formula	space group	method	ΔE_f [eV atom⁻¹]
orthorhombic K3NbO2S2	#42	GGA-PBEsol	-1.76